Crystal; Space group; System; Method; Ionisation energy [eV]
K2LaReN4; I-4, #82; (100) facet, film thickness 15.2 Å; r2SCAN meta-GGA; 3.69
Rb2NiBr5; I4mm, #107; (100) facet, film thickness 11.1 Å; HISS; 7.35